## NaCa3IrO6 (space group R-3c)
r²SCAN results
sizes of spin moments (with spin-orbit coupling, Ir): 0.69 μB

## Cu₃Zn₃Te₂O₁₂ (space group I2₁3, #199)
r²SCAN results
sizes of spin moments (with spin-orbit coupling, Cu): 0.68 μB